Relaxed structures from a DFT study of the gas-phase insertion Ga(CH3)3 + SiHCl → Ga(SiHClCH3)(CH3)2

They can include metastable forms and fragments. Learned potentials proposed many of the starting structures.

A free molecule (3 C, 1 Cl, 1 Ga, 10 H and 1 Si atoms, singlet), relaxed in ωB97X-D3(BJ):
16
pbc="F F F"
Ga 0.751 -0.271 0.413
C 0.704 -2.05 -0.435
H -0.168 -2.61 -0.057
H 0.575 -1.966 -1.527
H 1.607 -2.645 -0.232
C 2.178 0.247 1.665
H 2.733 -0.62 2.054
H 2.899 0.9 1.143
H 1.779 0.826 2.512
C -2.054 0.942 -1.574
H -1.447 1.237 -2.446
H -2.981 1.536 -1.581
H -2.32 -0.12 -1.686
Si -1.088 1.214 0.001
H -0.815 2.669 0.157
Cl -2.354 0.711 1.595

An intermediate (3 C, 1 Cl, 1 Ga, 10 H and 1 Si atoms, singlet), relaxed in ωB97X-D3(BJ):
16
pbc="F F F"
Ga 0.623 -0.091 -0.205
C 0.542 -1.852 -1.042
H 1.545 -2.158 -1.379
H -0.121 -1.834 -1.919
H 0.174 -2.613 -0.336
C -1.756 0.163 0.04
H -2.617 0.603 0.581
H -2.16 -0.614 -0.623
H -1.237 -0.341 0.883
C 1.496 0.61 1.39
H 1.267 1.676 1.522
H 1.172 0.064 2.29
H 2.587 0.494 1.299
Si -1.45 1.905 -0.899
H -0.736 2.53 0.291
Cl 0.672 1.458 -1.892
